Calculated properties

r2SCAN gives interstitial H in a-InGaZnO4 at a reduced density of 5.24 g/cm³ (model 7 (168 atoms/cell), Fermi level at E_C, reservoir ½H2) (remark: a learned potential made the glass; not checked against measurements; includes a lasting rearrangement of the glass) a formation energy at the most stable site (charge -1, as a hydroxyl beside two trapped electrons) of -0.49 eV.